[r²SCAN+rVV10] Rb6NaO2I (space group Fm-3m): net spin moment = 0.00 μB per atom
[DFT (r2SCAN)] La2MnNi3 (space group R-3m): D_calc = 8.13 g/cm^3, E_compound − E_competing phases = 84 meV atom⁻¹, cohesion energy = 4.36 eV per atom, density of states at the Fermi energy = 0.59 per eV per atom
[DFT (r2SCAN)] SrCaH4 (space group P21/m): mean atomic volume = 13.3 Å3/atom
[r²SCAN+rVV10] CsSrI3 (space group Pnma): net spin moment = 0.00 μB per atom